First-principles data

An O atom (bonded to 3 Ga; 2.84 Å from the defect) at interstitial H (charge -1; as H on metal; nearest metals Ga at 1.5 Å, Ga at 2.7 Å, Ga at 2.9 Å, In at 3.2 Å and Ga at 3.3 Å) in a-InGaO (In:Ga = 1:5) was studied in HSE06 on r2SCAN geometries (remark: such values missed their lab check; a learned potential made the glass; usually not the lowest form at this charge; includes a lasting rearrangement of the glass), where its nuclear quadrupole coupling constant C_Q of ¹⁷O equals 5.33 MHz. Within r2SCAN, an O atom (bonded to 3 In and 1 Zn at 2.18 to 2.28 Å) in a-InZnO (In:Zn = 2:1) (pristine structure from quench run 5) (remark: such values missed their lab check; a learned potential made the glass) is found to have a nuclear quadrupole coupling constant C_Q of ¹⁷O of 2.78 MHz and an EFG asymmetry parameter η of 0.77. An O atom (bonded to 2 In and 1 Ga at 1.86 to 2.18 Å) in amorphous oxide with a metal composition of In:Ga:Zn = 3:2:1 (pristine structure from quench run 5) was studied in r2SCAN (remark: such values missed their lab check; a learned potential made the glass), where its nuclear quadrupole coupling constant C_Q of ¹⁷O equals 2.85 MHz and its EFG asymmetry parameter η equals 0.75. Within r2SCAN, an O atom (bonded to 2 Ga and 2 Zn; 2.38 Å from the defect) at an O vacancy holding two H (charge +2; as one H on metal and a hydroxyl; the missing O was bonded to 2 Ga and 2 Zn; nearest metals Ga at 1.7 Å, Ga at 2.3 Å, Zn at 2.4 Å, Zn at 2.5 Å and Ga at 3.5 Å) in a-GaZnO (Ga:Zn = 2:1) (remark: such values missed their lab check; a learned potential made the glass) is found to have a nuclear quadrupole coupling constant C_Q of ¹⁷O of -3.72 MHz and an EFG asymmetry parameter η of 0.74. Within HSE06 on r2SCAN geometries, an O atom (bonded to 3 In and 1 Ga at 1.97 to 2.27 Å) in amorphous In-Ga oxide (In:Ga = 2:1) (defect-free, quenched sample 7) (remark: such values missed their lab check; a learned potential made the glass) is found to have a nuclear quadrupole coupling constant C_Q of ¹⁷O of 3.56 MHz. An O atom (bonded to 2 Ga and 1 Zn; 3.07 Å from the defect) at interstitial H (charge -1; as a hydroxyl; nearest metals Ga at 2.5 Å, Ga at 2.5 Å, Ga at 2.5 Å, Zn at 2.6 Å and Ga at 3.2 Å) in a-GaZnO (Ga:Zn = 5:1) was studied in HSE06 on r2SCAN geometries (remark: such values missed their lab check; a learned potential made the glass; metals trap two of the electrons), where its nuclear quadrupole coupling constant C_Q of ¹⁷O equals 5.70 MHz. Within HSE06 on r2SCAN geometries, an O atom (bonded to 1 In and 2 Zn; 2.82 Å from the defect) at interstitial H (charge -1; as H on metal; nearest metals Zn at 1.7 Å, Zn at 1.7 Å, Zn at 2.1 Å, Zn at 2.6 Å and In at 3.1 Å) in a-InZnO (In:Zn = 1:5) (remark: such values missed their lab check; a learned potential made the glass; usually not the lowest form at this charge) is found to have a nuclear quadrupole coupling constant C_Q of ¹⁷O of -3.28 MHz. An O atom (bonded to 1 In and 3 Zn at 1.95 to 2.18 Å) in a-InZnO (In:Zn = 1:2) (pristine structure from quench run 6) was studied in HSE06 on r2SCAN geometries (remark: such values missed their lab check; a learned potential made the glass), where its nuclear quadrupole coupling constant C_Q of ¹⁷O equals -1.45 MHz. Within HSE06 on r2SCAN geometries, an O atom (bonded to 3 Ga; 2.98 Å from the defect) at an O vacancy (charge +2; the missing O was bonded to 1 Ga and 3 Zn; nearest metals Zn at 2.3 Å, Zn at 2.4 Å, Zn at 2.7 Å, Ga at 3.0 Å and Ga at 3.5 Å) in a-GaZnO (Ga:Zn = 1:2) (remark: such values missed their lab check; a learned potential made the glass) is found to have a nuclear quadrupole coupling constant C_Q of ¹⁷O of 5.32 MHz. An O atom (bonded to 3 In at 2.02 to 2.12 Å) (the higher in coupling of 2 such) in amorphous form of In2O3 (pristine structure from quench run 6) was studied in r2SCAN (remark: such values missed their lab check; a learned potential made the glass), where its nuclear quadrupole coupling constant C_Q of ¹⁷O equals 6.08 MHz and its EFG asymmetry parameter η equals 0.09. Within HSE06 on r2SCAN geometries, an O atom (bonded to 1 Ga and 2 Zn; to 1 Ga and 3 Zn without the defect; 3.69 Å from the defect) at interstitial H (charge -1; as a hydroxyl; nearest metals Ga at 2.3 Å, Zn at 2.6 Å, Zn at 2.7 Å, Ga at 2.7 Å and Ga at 3.4 Å) in a-GaZnO (Ga:Zn = 1:5) (remark: such values missed their lab check; a learned potential made the glass; metals trap two of the electrons, and in HSE06 such forms are almost never as stable as charge +1) is found to have a nuclear quadrupole coupling constant C_Q of ¹⁷O of 4.30 MHz.